Relaxed structures from a DFT study of these cases:
- bis(ethylcyclopentadienyl)ruthenium adsorbed on a full inhibitor layer of butylphosphonic acid (bound by BuPO3H2 → PC4H10O3* + H*; 2.8 per nm²) on wurtzite CoO(0001) with 5.7 bridging OH per nm² (a model of cobalt's native oxide)
- the reaction [C4H9O3P]H* + Ru(EtCp)2 → [C4H9O3P]Ru(EtCp)* + EtCpH (Ru(EtCp)2 = bis(ethylcyclopentadienyl)ruthenium) at a full inhibitor layer of butylphosphonic acid (bound by BuPO3H2 → PC4H10O3* + H*; 2.8 per nm²) on wurtzite CoO(0001) with 5.7 bridging OH per nm² (a model of cobalt's native oxide)
- the reaction O-H* + Ru(EtCp)2 → O-Ru(EtCp)* + EtCpH (Ru(EtCp)2 = bis(ethylcyclopentadienyl)ruthenium) at a full inhibitor layer of butylphosphonic acid (bound by BuPO3H2 → PC4H10O3* + H*; 2.8 per nm²) on wurtzite CoO(0001) with 5.7 bridging OH per nm² (a model of cobalt's native oxide)
- bis(ethylcyclopentadienyl)ruthenium adsorbed on a full inhibitor layer of butylphosphonic acid (bound by BuPO3H2 → PC4H10O3* + H*; 2.8 per nm²), less one molecule per cell, on wurtzite CoO(0001) with 5.7 bridging OH per nm² (a model of cobalt's native oxide)
- the reaction Ru(EtCp)2 → C14H17Ru* + H* (by C-H scission, and then H2O leaves to the gas; Ru(EtCp)2 = bis(ethylcyclopentadienyl)ruthenium) at a full inhibitor layer of butylphosphonic acid (bound by BuPO3H2 → PC4H10O3* + H*; 2.8 per nm²), less one molecule per cell, on wurtzite CoO(0001) with 5.7 bridging OH per nm² (a model of cobalt's native oxide)
- the reaction O-H* + Ru(EtCp)2 → O-Ru(EtCp)* + EtCpH (Ru(EtCp)2 = bis(ethylcyclopentadienyl)ruthenium) at a full inhibitor layer of butylphosphonic acid (bound by BuPO3H2 → PC4H10O3* + H*; 2.8 per nm²), less one molecule per cell, on wurtzite CoO(0001) with 5.7 bridging OH per nm² (a model of cobalt's native oxide)
- the reaction [C4H9O3P]* + Ru(EtCp)2 → EtCp* + [C4H9O3P]Ru(EtCp)* (Ru(EtCp)2 = bis(ethylcyclopentadienyl)ruthenium) at a full inhibitor layer of butylphosphonic acid (bound by BuPO3H2 → PC4H10O3* + H*; 2.8 per nm²), less one molecule per cell, on wurtzite CoO(0001) with 5.7 bridging OH per nm² (a model of cobalt's native oxide)

They can include metastable forms and reference structures, such as a clean host or a free molecule. Learned potentials proposed many of the starting structures, and made any amorphous part.

A slab (C30Co48H78O68P4Ru), relaxed in r2SCAN+rVV10 with the first 40 atoms held:
229
Lattice="12.7368 0 0 -6.3684 11.0304 0 0 0 32.5" pbc="T T F"
H 1.754 0.906 6.001
H 8.122 0.905 6.001
H 0.161 3.662 6
H 6.529 3.664 6.001
H -1.429 6.42 6.001
H 4.937 6.42 6.001
H -3.023 9.176 6.001
H 3.343 9.177 6.001
O 1.616 0.841 6.953
O 7.983 0.842 6.953
O 4.662 0.851 7.036
O 11.029 0.853 7.035
O 0.023 3.599 6.952
O 3.07 3.609 7.035
O 6.391 3.6 6.953
O 9.437 3.61 7.036
O -1.568 6.356 6.953
O 1.477 6.366 7.036
O 4.799 6.357 6.953
O 7.845 6.368 7.035
O -3.161 9.113 6.953
O -0.115 9.124 7.035
O 3.206 9.114 6.953
O 6.253 9.125 7.036
Co -0.131 1.685 7.573
Co 6.237 1.686 7.574
Co -1.722 4.443 7.574
Co 4.645 4.444 7.574
Co -3.314 7.199 7.574
Co 3.053 7.201 7.574
Co -4.906 9.958 7.574
Co 1.461 9.959 7.574
Co 3.227 1.888 7.74
Co 9.595 1.89 7.74
Co 1.635 4.645 7.739
Co 8.002 4.647 7.74
Co 0.044 7.403 7.741
Co 6.411 7.405 7.739
Co -1.549 10.16 7.74
Co 4.818 10.162 7.739
O 6.354 1.849 9.524
O -0.026 1.858 9.528
O -1.645 4.61 9.534
O -3.208 7.347 9.524
O 3.118 7.336 9.546
O -4.797 10.117 9.534
O 4.698 4.599 9.553
O 1.542 10.1 9.552
O 3.127 1.842 9.681
O 9.485 1.849 9.667
O 1.508 4.557 9.672
O 7.904 4.564 9.677
O -0.046 7.331 9.68
O 6.265 7.33 9.665
O -1.581 10.054 9.683
O 4.724 10.082 9.671
Co 1.512 0.909 10.246
Co 4.763 0.913 10.178
Co 11.115 0.94 10.205
Co 6.272 3.668 10.235
Co 7.918 6.447 10.2
Co -3.232 9.166 10.21
Co 3.105 9.155 10.239
Co 6.355 9.187 10.247
Co 7.902 0.897 10.256
Co -0.112 3.673 10.308
Co 3.114 3.701 10.326
Co 9.543 3.7 10.324
Co -1.648 6.413 10.294
Co 1.541 6.403 10.318
Co 4.669 6.411 10.288
Co 0.013 9.146 10.377
O 4.735 0.886 12.118
O 11.074 0.933 12.133
O 7.855 6.475 12.127
O 1.561 0.869 12.22
O 7.965 0.892 12.211
O -0.151 3.638 12.231
O 6.235 3.626 12.199
O -1.651 6.443 12.226
O 1.515 6.355 12.234
O 3.21 9.145 12.211
O -3.173 9.161 12.174
O 6.372 9.183 12.194
O 3.049 3.694 12.289
O 9.502 3.731 12.258
O 4.724 6.416 12.272
O 0.048 9.117 12.349
Co -0.04 1.826 12.773
Co 3.157 1.824 12.777
Co 6.336 1.794 12.771
Co 7.821 4.622 12.806
Co -3.246 7.319 12.772
Co 3.087 7.294 12.826
Co -4.764 10.064 12.819
Co -1.571 10.088 12.757
Co 4.775 10.131 12.761
Co 9.556 1.881 12.945
Co 4.667 4.575 12.871
Co 6.324 7.364 12.916
Co 1.651 10.096 12.852
Co -1.722 4.639 13.139
Co 1.435 4.556 13.104
Co -0.032 7.256 13.165
O -0.134 5.432 14.125
O 8.111 2.902 14.304
O 7.503 5.482 14.627
O 2.299 7.518 14.61
O 3.579 1.713 14.744
O 5.272 10.38 14.685
O 10.067 1.281 14.835
O 6.115 1.361 14.758
O -0.172 1.721 14.769
H 8.793 3.406 14.811
O -3.399 7.223 14.806
O 6.142 7.939 14.847
O -4.395 9.786 14.802
O -1.803 10.425 14.78
H 8.921 0.228 14.926
H 7.452 2.516 14.908
O 5.027 4.618 14.867
H 5.985 4.859 14.937
H 5.894 8.895 14.928
H -3.445 10.041 14.909
O 1.777 10.603 14.87
H 7.353 0.151 14.993
O 1.731 3.607 14.968
O 9.89 4.756 15.007
O -0.812 7.939 15.018
H -4.382 8.823 14.989
H 0.973 2.993 15.099
H 2.522 3.032 15.058
H -0.141 5.446 15.085
H -1.726 7.572 15.084
H -0.963 8.904 15.077
P 11.464 0.769 15.25
P 4.74 0.864 15.247
P 8.841 5.838 15.299
H 4.578 5.352 15.371
H 5.46 7.457 15.391
P 2.826 7.38 16.032
H 2.37 9.469 16.096
O 4.197 6.757 16.16
H 1.584 5.448 16.511
O 2.845 8.836 16.682
H 0.691 6.913 16.947
C 11.466 0.724 17.039
C 4.787 0.873 17.039
H 10.645 2.737 17.015
H 6.978 4.407 16.959
C 1.668 6.42 17.01
C 8.496 5.941 17.057
H -4.837 10 17.109
H -0.253 10.197 17.13
H 7.84 6.807 17.193
H 10.641 0.061 17.325
H 6.926 0.714 17.282
H 12.387 0.257 17.396
H 3.867 0.406 17.408
H 4.766 1.922 17.354
C 6.028 0.161 17.586
H 8.523 3.838 17.574
C 7.821 4.682 17.603
H -3.312 6.157 17.595
C 11.285 2.117 17.654
H -0.483 2.628 17.683
C -4.746 9.437 18.026
H -2.543 9.069 18.162
H 3.115 5.786 18.469
C 2.113 6.227 18.458
C -3.528 8.944 18.589
H 1.075 4.37 18.726
H 5.868 9.217 18.709
C 6.917 9.02 18.87
H 9.652 1.675 18.96
H 5.836 3.283 18.97
C 7.3 4.873 19.023
H 6.563 5.682 19.019
H 2.2 7.199 18.956
C 6.026 0.005 19.101
C 10.679 2.048 19.052
H 10.231 4.164 19.134
H 1.012 9.342 19.13
C 1.157 5.334 19.241
H 0.153 5.774 19.223
H 1.81 10.891 19.341
H 3.476 1.689 19.448
H 0.793 1.927 19.428
H -1.239 10.487 19.403
H 5.947 0.991 19.568
H 11.217 1.302 19.648
H 7.414 2.787 19.591
C 6.684 3.602 19.583
C 0.909 10.325 19.595
H 8.116 5.207 19.671
H -1.025 8.03 19.743
C 10.681 3.393 19.764
C -3.837 8.218 19.786
H -1.037 3.713 19.993
C 7.479 8.277 19.951
Ru -4.472 10.311 20.01
C 2.797 1.268 20.172
C 1.377 1.396 20.164
H -2.867 6.397 20.252
H 6.321 3.738 20.604
C -2.905 7.422 20.645
H 10.122 3.357 20.702
H 2.585 4.634 20.714
C 1.605 5.116 20.68
C -1.485 7.963 20.731
H 0.895 10.186 20.678
H 6.927 7.811 20.754
H 0.909 4.48 21.231
H 1.684 6.068 21.211
H -1.477 8.963 21.169
C 3.159 0.494 21.315
C 0.866 0.702 21.305
H -0.858 7.311 21.341
H 4.165 0.23 21.61
H -0.175 0.614 21.575
H -3.337 7.341 21.647
C 1.969 0.138 22.025
H 6.742 9.017 22.796
H -3.619 9.71 23.345
C -4.444 10.429 23.326
C 6.974 9.718 23.599
H 6.149 10.427 23.671
H 2.125 0.11 24.137
H 7.017 9.166 24.539

A slab (C30Co48H78O68P4Ru), relaxed in r2SCAN+rVV10 with the first 40 atoms held:
229
Lattice="12.7368 0 0 -6.3684 11.0304 0 0 0 32.5" pbc="T T F"
H 1.754 0.906 6.001
H 8.122 0.905 6.001
H 0.161 3.662 6
H 6.529 3.664 6.001
H -1.429 6.42 6.001
H 4.937 6.42 6.001
H -3.023 9.176 6.001
H 3.343 9.177 6.001
O 1.616 0.841 6.953
O 7.983 0.842 6.953
O 4.662 0.851 7.036
O 11.029 0.853 7.035
O 0.023 3.599 6.952
O 3.07 3.609 7.035
O 6.391 3.6 6.953
O 9.437 3.61 7.036
O -1.568 6.356 6.953
O 1.477 6.366 7.036
O 4.799 6.357 6.953
O 7.845 6.368 7.035
O -3.161 9.113 6.953
O -0.115 9.124 7.035
O 3.206 9.114 6.953
O 6.253 9.125 7.036
Co -0.131 1.685 7.573
Co 6.237 1.686 7.574
Co -1.722 4.443 7.574
Co 4.645 4.444 7.574
Co -3.314 7.199 7.574
Co 3.053 7.201 7.574
Co -4.906 9.958 7.574
Co 1.461 9.959 7.574
Co 3.227 1.888 7.74
Co 9.595 1.89 7.74
Co 1.635 4.645 7.739
Co 8.002 4.647 7.74
Co 0.044 7.403 7.741
Co 6.411 7.405 7.739
Co -1.549 10.16 7.74
Co 4.818 10.162 7.739
O 6.358 1.843 9.525
O -0.024 1.851 9.528
O -1.648 4.597 9.534
O -3.213 7.342 9.526
O 3.125 7.33 9.546
O -4.797 10.109 9.535
O 4.709 4.586 9.553
O 1.547 10.094 9.552
O 3.125 1.836 9.681
O 9.485 1.84 9.667
O 1.513 4.557 9.67
O 7.91 4.556 9.68
O -0.052 7.323 9.677
O 6.278 7.32 9.665
O -1.593 10.049 9.682
O 4.73 10.073 9.672
Co 1.511 0.898 10.246
Co 4.765 0.909 10.174
Co 11.117 0.934 10.203
Co 6.282 3.659 10.245
Co 7.924 6.433 10.217
Co 3.11 9.148 10.24
Co -3.238 9.156 10.222
Co 7.904 0.889 10.263
Co -0.108 3.67 10.304
Co 3.118 3.697 10.32
Co 9.544 3.687 10.335
Co -1.655 6.401 10.286
Co 1.542 6.403 10.314
Co 4.679 6.401 10.278
Co 6.36 9.176 10.253
Co 0.009 9.144 10.358
O 4.745 0.889 12.114
O 11.072 0.921 12.131
O 7.862 6.463 12.146
O 1.555 0.858 12.222
O 7.957 0.877 12.22
O -0.136 3.639 12.224
O 6.252 3.625 12.211
O -1.667 6.423 12.218
O 1.524 6.373 12.23
O 3.205 9.143 12.214
O -3.188 9.157 12.189
O 6.375 9.16 12.199
O 3.054 3.699 12.284
O 9.509 3.7 12.268
O 4.737 6.401 12.257
O 0.029 9.117 12.328
Co 3.154 1.823 12.75
Co -0.044 1.826 12.765
Co 6.34 1.793 12.789
Co 7.842 4.611 12.826
Co -3.244 7.314 12.792
Co 3.109 7.289 12.825
Co -4.777 10.057 12.847
Co -1.585 10.092 12.753
Co 1.636 10.079 12.845
Co 4.78 10.118 12.755
Co 4.676 4.567 12.871
Co 6.324 7.346 12.926
Co 9.557 1.849 12.963
Co -1.71 4.617 13.137
Co 1.446 4.568 13.1
Co -0.05 7.259 13.117
O -0.122 5.448 14.106
O 8.129 2.877 14.319
O 3.585 1.731 14.711
O 7.55 5.465 14.659
O 2.446 7.418 14.65
O 5.333 10.361 14.661
O 10.038 1.182 14.847
O 6.12 1.353 14.779
O -0.232 1.744 14.751
H 8.819 3.372 14.824
O -3.353 7.2 14.834
O -4.405 9.769 14.834
O -1.817 10.432 14.775
H 8.897 0.136 14.943
H 7.478 2.48 14.924
O 5.05 4.609 14.864
O 6.106 7.897 14.867
H -3.452 10.018 14.929
O 1.742 10.523 14.881
H 7.331 0.082 15.014
H 2.502 3.012 15.041
O 1.715 3.594 14.954
O 9.935 4.726 14.988
H 6.009 4.831 14.951
O -0.779 7.961 14.984
H -4.399 8.807 15.017
H -0.944 8.924 15.047
H 5.858 8.854 14.954
H 0.95 2.989 15.084
H -0.114 5.471 15.066
H -1.684 7.578 15.077
P 11.461 0.734 15.247
P 4.729 0.874 15.239
P 8.897 5.807 15.317
H 4.603 5.306 15.415
H 5.462 7.403 15.44
P 2.879 7.309 16.101
H 2.386 9.392 16.138
O 4.229 6.67 16.34
H 1.559 5.415 16.558
H 0.653 6.926 16.714
O 2.895 8.783 16.718
C 11.54 0.681 17.035
C 4.706 0.894 17.029
H 6.517 5.459 16.999
C 1.59 6.425 16.984
H 7.486 4.006 17.147
C 8.626 5.848 17.105
H -1.317 2.842 17.184
H -0.39 10.183 17.201
H 3.756 0.446 17.336
H -0.15 0.523 17.312
H 4.685 1.942 17.345
H 6.819 0.679 17.416
H 8.524 6.887 17.432
H 4.617 10.83 17.372
H 9.906 2.014 17.469
C 7.389 5.04 17.508
H -3.919 9.556 17.464
H 9.531 5.451 17.577
C 5.888 0.149 17.652
C 10.983 1.959 17.668
H 6.632 8.079 18.012
C -4.606 9.726 18.281
C 1.753 6.369 18.498
C 6.978 8.934 18.578
H 0.401 4.726 18.806
H 4.976 4.691 18.752
H 2.652 5.797 18.754
H -0.36 6.302 18.879
H 1.914 7.379 18.89
H 5.914 3.219 19.013
C 7.099 5.031 19.001
C 11.232 2.025 19.17
C 0.538 5.748 19.179
C -4.536 10.78 19.246
C -0.608 11.021 19.163
H 2.586 0.522 19.306
C 5.818 4.268 19.307
H 4.756 7.191 19.267
H 0.705 9.301 19.294
H -0.427 2.097 19.35
H -1.938 4.14 19.372
H 7.017 6.064 19.352
H -1.536 10.484 19.385
H 7.936 4.587 19.548
H 5.662 0.979 19.627
H 10.913 1.083 19.631
H 1.511 10.834 19.598
H 9.427 3.082 19.707
C 6.327 9.49 19.725
C 10.508 3.19 19.826
H -3.21 6.226 19.807
H 4.215 9.578 19.754
C 0.581 10.282 19.761
H -1.505 8.298 20.026
C -5.644 10.626 20.136
C 4.756 7.574 20.289
Ru -4.36 8.879 20.274
C 5.015 9.074 20.314
H 5.569 4.294 20.37
C -3.26 7.01 20.546
C 0.653 5.738 20.697
H 3.785 7.339 20.729
C -2.358 8.109 20.662
H 0.465 10.13 20.836
H 10.72 3.255 20.895
H 5.529 7.046 20.85
H 0.486 0.237 20.972
H 1.521 5.157 21.019
H 0.771 6.754 21.083
H -0.235 5.309 21.165
H 4.959 9.452 21.34
C 8.499 7.135 21.58
H 7.68 6.455 21.765
C -2.781 8.912 21.768
H -2.309 9.825 22.099
C -3.949 8.311 22.344
H -4.856 10.846 23.064
H 6.991 8.497 23.449
C -4.687 8.749 23.571
C -4.536 10.227 23.903
H -3.498 10.48 24.127
H -4.331 8.153 24.421
H -5.135 10.493 24.775

A slab (C30Co48H78O68P4Ru), relaxed in r2SCAN+rVV10 with the first 40 atoms held:
229
Lattice="12.7368 0 0 -6.3684 11.0304 0 0 0 32.5" pbc="T T F"
H 1.754 0.906 6.001
H 8.122 0.905 6.001
H 0.161 3.662 6
H 6.529 3.664 6.001
H -1.429 6.42 6.001
H 4.937 6.42 6.001
H -3.023 9.176 6.001
H 3.343 9.177 6.001
O 1.616 0.841 6.953
O 7.983 0.842 6.953
O 4.662 0.851 7.036
O 11.029 0.853 7.035
O 0.023 3.599 6.952
O 3.07 3.609 7.035
O 6.391 3.6 6.953
O 9.437 3.61 7.036
O -1.568 6.356 6.953
O 1.477 6.366 7.036
O 4.799 6.357 6.953
O 7.845 6.368 7.035
O -3.161 9.113 6.953
O -0.115 9.124 7.035
O 3.206 9.114 6.953
O 6.253 9.125 7.036
Co -0.131 1.685 7.573
Co 6.237 1.686 7.574
Co -1.722 4.443 7.574
Co 4.645 4.444 7.574
Co -3.314 7.199 7.574
Co 3.053 7.201 7.574
Co -4.906 9.958 7.574
Co 1.461 9.959 7.574
Co 3.227 1.888 7.74
Co 9.595 1.89 7.74
Co 1.635 4.645 7.739
Co 8.002 4.647 7.74
Co 0.044 7.403 7.741
Co 6.411 7.405 7.739
Co -1.549 10.16 7.74
Co 4.818 10.162 7.739
O 6.357 1.849 9.525
O -0.03 1.857 9.527
O -1.651 4.611 9.534
O -3.212 7.347 9.525
O 3.12 7.337 9.545
O -4.797 10.115 9.533
O 4.703 4.597 9.553
O 1.538 10.101 9.553
O 3.127 1.841 9.68
O 9.481 1.848 9.667
O 1.506 4.556 9.669
O 7.905 4.561 9.678
O -0.049 7.334 9.679
O 6.267 7.327 9.665
O -1.584 10.05 9.683
O 4.725 10.082 9.671
Co 1.509 0.906 10.239
Co 4.766 0.91 10.172
Co 11.11 0.941 10.207
Co 6.275 3.666 10.243
Co 7.918 6.442 10.205
Co -3.234 9.165 10.215
Co 3.103 9.158 10.236
Co 6.356 9.185 10.247
Co 7.901 0.895 10.266
Co -0.117 3.675 10.302
Co 3.115 3.703 10.318
Co 9.542 3.697 10.331
Co -1.65 6.415 10.295
Co 1.539 6.404 10.309
Co 4.67 6.409 10.285
Co 0.011 9.147 10.382
O 4.743 0.885 12.112
O 11.065 0.931 12.136
O 7.853 6.466 12.132
O 1.555 0.865 12.212
O 7.966 0.889 12.224
O -0.153 3.643 12.223
O 6.24 3.623 12.208
O 1.511 6.354 12.224
O -1.651 6.451 12.226
O -3.176 9.167 12.18
O 3.207 9.151 12.208
O 6.375 9.177 12.192
O 3.051 3.701 12.28
O 9.504 3.721 12.266
O 4.722 6.409 12.27
O 0.047 9.12 12.353
Co 3.155 1.825 12.743
Co -0.044 1.83 12.755
Co 6.337 1.791 12.78
Co 7.827 4.616 12.82
Co -3.25 7.322 12.768
Co 3.084 7.293 12.805
Co -4.769 10.064 12.831
Co -1.573 10.091 12.764
Co 4.777 10.127 12.755
Co 4.67 4.57 12.879
Co 6.321 7.358 12.914
Co 1.651 10.095 12.868
Co 9.558 1.873 12.969
Co -1.722 4.644 13.134
Co 1.433 4.558 13.094
Co -0.027 7.262 13.172
O -0.135 5.438 14.119
O 8.131 2.895 14.323
O 7.507 5.47 14.642
O 2.263 7.563 14.572
O -0.191 1.745 14.745
O 3.583 1.741 14.701
O 5.315 10.382 14.665
O 6.117 1.372 14.777
H 8.806 3.405 14.834
O -3.412 7.234 14.8
O 6.125 7.925 14.847
O -4.4 9.793 14.816
O -1.811 10.446 14.786
O 10.065 1.243 14.87
H 7.463 2.517 14.922
O 5.026 4.613 14.876
H 5.892 8.885 14.925
H -3.451 10.055 14.922
O 1.749 10.604 14.891
H 7.332 0.165 15.003
H 8.906 0.214 14.955
H 2.519 3.028 15.03
O 1.727 3.604 14.952
O 9.904 4.774 15.002
H 5.983 4.857 14.959
O -0.832 7.952 15.018
H -4.377 8.83 15.001
H 0.968 2.989 15.077
H -0.154 5.443 15.079
H -1.749 7.589 15.077
H -0.977 8.917 15.078
P 11.481 0.761 15.247
P 4.727 0.89 15.242
P 8.847 5.845 15.301
H 4.564 5.344 15.371
H 5.425 7.452 15.377
P 2.776 7.382 15.995
O 4.143 6.753 16.122
H 2.33 9.47 16.095
H 1.545 5.44 16.399
O 2.799 8.825 16.674
H 0.621 6.885 16.84
C 1.6 6.4 16.925
C 11.587 0.708 17.036
C 4.683 0.928 17.028
H 7.236 4.212 16.976
H 7.541 1.339 17.147
C 8.524 5.951 17.061
H -0.24 10.325 17.088
H -1.297 2.869 17.158
H 7.796 6.759 17.188
H -4.867 10.053 17.19
H 3.706 0.534 17.331
H -0.097 0.56 17.3
H 4.698 1.983 17.326
H 4.666 10.86 17.388
H 9.962 2.017 17.535
C 7.999 4.635 17.643
H -3.3 6.264 17.575
C 5.819 0.148 17.706
C 11.046 1.987 17.677
H 8.82 3.914 17.675
H -2.406 9.155 17.781
C 7.039 0.992 18.058
C -4.599 9.483 18.067
H 5.307 4.774 18.423
H 3.012 5.777 18.426
C 1.989 6.164 18.382
C -3.292 9.004 18.381
H 2.031 10.37 18.437
H 1.029 4.248 18.483
H 5.987 6.391 18.466
H 6.7 1.898 18.576
H -0.944 10.741 18.627
C 8.016 0.229 18.942
H 1.993 7.114 18.929
C 7.382 4.81 19.031
C 5.99 5.426 18.975
H 0.024 5.576 19.022
H -0.586 8.17 19.007
C 1.045 5.18 19.063
C 7.248 9.028 19.085
H 6.185 9.214 19.127
H 8.868 0.849 19.227
C 11.386 2.078 19.159
H 2.033 2.093 19.254
H -0.268 2.185 19.263
H -1.843 4.177 19.349
H 7.325 3.836 19.528
H 11.128 1.131 19.649
H 8.048 5.427 19.646
C -3.36 8.249 19.596
H 4.539 1.296 19.819
H -2.232 6.468 19.825
H 9.598 3.095 19.851
C 10.682 3.232 19.857
H 1.154 10.931 19.861
H 5.576 5.577 19.975
C -4.728 8.267 20.023
Ru -3.977 10.309 20.003
C 2.324 1.462 20.08
C -0.872 8.119 20.06
C -2.246 7.486 20.239
C 3.652 1.032 20.373
C 1.433 4.887 20.505
H -0.871 9.137 20.455
H 2.438 4.461 20.561
H -0.106 7.543 20.58
H -1.738 3.333 20.897
H 7.619 7.772 20.9
H 0.749 4.175 20.972
C 1.463 0.924 21.084
H 1.43 5.801 21.105
H 0.395 1.067 21.154
H -2.467 7.369 21.304
C 3.608 0.229 21.552
C 2.25 0.156 22
H -1.911 10.801 22.034
H -3.805 8.558 22.884
H -5.673 10.241 23.08
C -4.629 10.524 23.24
C -3.822 9.308 23.676
H -2.789 9.575 23.905
H 1.733 0.232 24.052
H -4.251 8.856 24.572

A slab (C16Co48H60O68P4), relaxed in r2SCAN+rVV10 with the first 40 atoms held:
196
Lattice="12.7368 0 0 -6.3684 11.0304 0 0 0 30" pbc="T T F"
H 1.754 0.906 6
H 8.122 0.905 6.001
H 0.161 3.662 6
H 6.529 3.664 6.001
H -1.429 6.42 6.001
H 4.937 6.42 6
H -3.023 9.176 6.001
H 3.343 9.177 6.001
O 1.616 0.841 6.953
O 7.983 0.842 6.953
O 4.662 0.851 7.036
O 11.029 0.853 7.035
O 0.023 3.599 6.952
O 3.07 3.609 7.035
O 6.391 3.6 6.953
O 9.437 3.61 7.036
O -1.568 6.356 6.953
O 1.477 6.366 7.035
O 4.799 6.357 6.953
O 7.845 6.368 7.035
O -3.161 9.113 6.953
O -0.115 9.124 7.035
O 3.206 9.114 6.953
O 6.253 9.125 7.036
Co -0.131 1.685 7.573
Co 6.237 1.686 7.574
Co -1.722 4.443 7.574
Co 4.645 4.444 7.575
Co -3.314 7.199 7.574
Co 3.053 7.201 7.575
Co -4.906 9.958 7.574
Co 1.461 9.959 7.574
Co 3.227 1.888 7.74
Co 9.595 1.89 7.74
Co 1.635 4.645 7.739
Co 8.002 4.647 7.74
Co 0.044 7.403 7.741
Co 6.411 7.405 7.74
Co -1.549 10.16 7.74
Co 4.818 10.162 7.739
O 6.358 1.85 9.526
O -0.029 1.856 9.527
O -1.652 4.611 9.534
O -3.214 7.349 9.526
O 3.12 7.338 9.544
O -4.797 10.116 9.531
O 4.706 4.596 9.553
O 1.538 10.106 9.553
O 3.127 1.84 9.681
O 9.48 1.85 9.668
O 1.506 4.555 9.668
O 7.906 4.561 9.679
O -0.048 7.335 9.678
O 6.267 7.328 9.665
O -1.585 10.051 9.683
O 4.726 10.084 9.672
Co 1.509 0.906 10.24
Co 4.768 0.911 10.173
Co 11.109 0.944 10.207
Co 6.277 3.665 10.247
Co 7.917 6.441 10.205
Co -3.236 9.168 10.217
Co 3.102 9.16 10.232
Co 6.358 9.186 10.245
Co 7.901 0.899 10.272
Co -0.116 3.674 10.301
Co 3.116 3.703 10.316
Co 9.542 3.697 10.337
Co -1.65 6.415 10.291
Co 1.539 6.404 10.306
Co 4.67 6.409 10.283
Co 0.011 9.149 10.38
O 4.747 0.886 12.114
O 11.06 0.936 12.136
O 7.851 6.463 12.134
O 1.554 0.862 12.214
O 7.966 0.894 12.232
O -0.152 3.642 12.222
O 6.244 3.622 12.213
O 1.511 6.352 12.22
O -1.65 6.452 12.221
O -3.181 9.172 12.182
O 3.204 9.15 12.202
O 6.378 9.178 12.19
O 3.053 3.701 12.277
O 9.504 3.722 12.274
O 4.721 6.409 12.267
O 0.048 9.123 12.349
Co 3.154 1.824 12.736
Co 4.775 10.128 12.742
Co -0.045 1.829 12.756
Co 6.336 1.791 12.795
Co 7.828 4.616 12.83
Co -3.25 7.323 12.757
Co 3.083 7.292 12.8
Co -4.771 10.065 12.847
Co -1.572 10.09 12.763
Co 4.672 4.57 12.877
Co 6.319 7.36 12.908
Co 1.652 10.097 12.868
Co 9.56 1.874 12.983
Co -1.719 4.646 13.132
Co 1.434 4.557 13.091
Co -0.023 7.263 13.167
O -0.135 5.438 14.117
O 8.135 2.898 14.336
O 2.258 7.565 14.564
O 5.314 10.379 14.645
O -0.188 1.74 14.745
O 3.579 1.741 14.692
O 7.515 5.473 14.658
O 6.109 1.38 14.803
H 8.808 3.41 14.846
O -3.407 7.242 14.786
O 6.117 7.923 14.839
O -4.41 9.796 14.839
O -1.809 10.447 14.78
O 10.07 1.241 14.889
H 7.466 2.523 14.936
O 1.727 3.607 14.947
O 5.028 4.611 14.874
H 5.883 8.883 14.914
H -3.461 10.055 14.939
O 1.749 10.608 14.892
H 7.331 0.165 15.011
H 8.906 0.217 14.963
H 2.519 3.03 15.023
O 9.911 4.782 15.019
H 5.983 4.856 14.963
O -0.826 7.953 15.004
H -4.384 8.83 15.007
H 0.969 2.992 15.075
H -0.159 5.441 15.077
H -1.745 7.595 15.06
H -0.965 8.919 15.075
P 11.489 0.751 15.247
P 4.716 0.888 15.244
P 8.857 5.858 15.303
H 4.562 5.343 15.366
H 5.414 7.449 15.364
P 2.774 7.386 15.986
O 4.138 6.747 16.11
H 2.334 9.474 16.089
H 1.533 5.452 16.419
O 2.812 8.829 16.661
H 0.621 6.911 16.837
C 1.595 6.42 16.928
C 11.628 0.652 17.032
C 4.596 0.908 17.034
H 7.339 4.208 17.022
H 7.417 1.302 17.082
C 8.54 6.005 17.064
H 3.62 0.461 17.248
H 7.771 6.779 17.159
H -0.061 0.424 17.256
H 4.538 1.956 17.347
H -1.078 2.809 17.257
H -0.38 10.282 17.254
H 4.661 10.829 17.371
H 10.104 2.067 17.549
H -3.296 6.372 17.566
C 11.178 1.94 17.722
H 8.927 4.006 17.743
C 8.073 4.685 17.684
C 5.712 0.172 17.785
C 6.955 1.019 18.034
H 5.372 4.756 18.408
H 2.991 5.77 18.431
C 1.989 6.211 18.388
H 1.953 10.408 18.436
H 6.649 1.957 18.512
H 5.987 6.396 18.473
H 0.916 4.361 18.566
H -1.048 10.877 18.754
C 7.97 0.297 18.909
H 2.053 7.177 18.901
C 6.019 5.429 18.978
H 8.841 0.924 19.108
C 7.432 4.864 19.061
C 1.002 5.306 19.116
H 0.008 5.766 19.088
C 11.461 1.94 19.221
H -0.193 1.971 19.382
H -1.639 4.06 19.498
H 7.402 3.895 19.571
H 11.116 0.994 19.655
H 8.067 5.51 19.676
H 7.528 0.03 19.872
H 9.707 3.041 19.862
C 10.796 3.107 19.938
H 5.58 5.56 19.97
H 2.385 4.544 20.598
C 1.407 5.03 20.556
H -1.684 3.129 20.999
H 0.688 4.382 21.06
H 1.478 5.959 21.127
